According to harmonic transition-state theory on rev-vdW-DF2, the reaction Rh(acac)3* → Rh(CH<sub>3</sub>C(O)CHC(CH<sub>2</sub>)O)(acac)2* + H* on Rh(111) precovered with 11.4 Al per nm² (1.57 nm² cell, acac: acetylacetonate) (remark: this method missed its lab check on clean surfaces' barriers; the layer has a lower arrangement that the search missed; the surface itself rearranges; the search may have missed a lower arrangement of the layer; may be too fast, as any rise to the separated fragments isn't counted) has a log10 of the reaction probability per collision from the gas (300 °C) of 0.0. At the harmonic transition-state theory on optB88-vdW//rev-vdW-DF2 level, the reaction Ru(MeCp)2* → Ru(MeCp)* + (MeCp)* on Ru(0001) precovered with 7.5 CO per nm² (in-plane cell area 1.59 nm²) (remark: the same calculation in rev-vdW-DF2 missed its lab check on clean surfaces' barriers; any barrier to entering the layer is left out; may be too fast, as any rise to the separated fragments isn't counted) shows a log10 of the reaction probability per collision from the gas (300 °C, if the layer doesn't block it) of -3.4. According to harmonic transition-state theory on optB88-vdW//rev-vdW-DF2, the reaction Mo(PhMe)2* → Mo(cyclo[C(CH2)CHCHCHCHCH])(PhMe)* + H* on Mo(110) precovered with 9.1 H per nm² (in-plane cell area 1.75 nm²) (remark: the same calculation in rev-vdW-DF2 missed its lab check on clean surfaces' barriers; any barrier to entering the layer is left out; may be too fast, as any rise to the separated fragments isn't counted) has a log10 of the reaction probability per collision from the gas (300 °C, if the layer doesn't block it) of 0.0.